Within RPBE//rev-vdW-DF2, the elementary step Ru(CH$_3$CH(CH$_2$)CH$_3$)Cl(CO)$_3$* → RuCl(CO)$_3$* + CH$_3$CH(CH$_2$)CH$_3$* over Al–Ru-terminated RuAl(110) (remark: a ligand is bound by another atom than usual; only an estimate, as no saddle converged) is found to have an E$_a$ from the adsorbed reactant of 1.90 eV.
Within RPBE//rev-vdW-DF2, the reaction Rh(acac)(CO)$_2$* → Rh(CO)$_2$* + acac* on Rh(211) precovered with 7.9 NH per nm² (1.78 nm² cell, acac: acetylacetonate) (remark: DFT didn't follow the whole path) is found to have an E$_a$ from the adsorbed reactant of 1.25 eV and an E$_a$,app (from the gas-phase reactant) of 1.26 eV.
the reaction cyclo[CCCHCHCH]* → CHCHCHCC* on Al/Cu-terminated η2-CuAl(001) (axes b < c < a) was studied in optB88-vdW//rev-vdW-DF2 (remark: the same calculation in rev-vdW-DF2 missed its lab check), where its E$_a$ from the adsorbed reactant equals 1.78 eV.
Within optB88-vdW//rev-vdW-DF2, the reaction MoO(acac)2* → MoO(acac)* + acac* on Mo(111) (acac: acetylacetonate) (remark: the same calculation in rev-vdW-DF2 missed its lab check; the saddle has no imaginary mode on a rigid slab; the barrier may be far too high, as the path may not begin at the reactant's lowest pose; DFT didn't follow the whole path) is found to have an E$_a$ from the adsorbed reactant of 0.34 eV.
the reaction CH3CH2I* → C2H5* + I* on Ir(111) precovered with 1.9 (MeCp) per nm² (1.61 nm² cell) was studied in rev-vdW-DF2 (remark: this method missed its lab check on clean surfaces' barriers; further bonds break past the saddle), where its E$_a$ from the adsorbed reactant equals 0.40 eV and its reverse activation energy relative to the separately adsorbed products equals 1.61 eV.
Within RPBE//rev-vdW-DF2, H$_2$(ads) → 2 H(ads) on Ru(0001) covered with 5.9 CO nm⁻² (periodic surface cell of 1.02 square nanometres) is found to have an E$_a$ from the adsorbed reactant of 0.06 eV, a reverse activation energy relative to the separately adsorbed products of 0.65 eV, an E$_a$,app (from the gas-phase reactant) of -0.03 eV and an E$_{TS}$(covered) − E$_{TS}$(clean), both relative to the gas phase of 0.22 eV.
Within optB88-vdW//rev-vdW-DF2, the reaction (Cp)* → cyclo[CCHCHCHCH]* + H* on Mo/Si-terminated tetragonal MoSi2(110) (remark: the same calculation in rev-vdW-DF2 missed its lab check) is found to have an E$_a$ from the adsorbed reactant of 0.95 eV.
the reaction Co(CH2CCH2)(CO)* → Co(CO)* + CH2CCH2* on Co(0001) was studied in RPBE//rev-vdW-DF2 (remark: the saddle has no imaginary mode on a rigid slab), where its E$_a$ from the adsorbed reactant equals 0.56 eV.
Within RPBE//rev-vdW-DF2, dissociation of adsorbed Zr(CH$_3$)$_2$ into adsorbed Zr(CH$_3$) and CH$_3$ on the Al-terminated (110) surface of D0₂₃ ZrAl$_3$ (remark: the saddle has no imaginary mode on a rigid slab) is found to have an E$_a$ from the adsorbed reactant of 0.80 eV.
Within RPBE//rev-vdW-DF2, NiSi(111), Ni/Si-terminated: CN* → C* + N* is found to have an E$_a$ from the adsorbed reactant of 1.51 eV.
Hf(HBr)(NH)Br* dissociation into Hf(NH)Br* and HBr* on the Hf/N-terminated HfN(100) surface was studied in rev-vdW-DF2 (remark: this method missed its lab check; freeing the products takes more than this barrier; a reactant or product has no intact minimum; further bonds break past the saddle), where its E$_a$ from the adsorbed reactant equals 0.15 eV.
F loss from WF$_6$* to form WF$_5$* and F* on the Si-terminated (112) facet of tetragonal-phase WSi$_2$ already carrying 14.5 Si adatoms per nm² (periodic surface cell of 1.24 square nanometres) was studied in rev-vdW-DF2 (remark: this method missed its lab check on clean surfaces' barriers; an adsorbed state may be short-lived; the search may have missed a lower arrangement of the layer; the saddle is mainly another motion than the bond's breaking), where its E$_a$ from the adsorbed reactant equals 0.14 eV.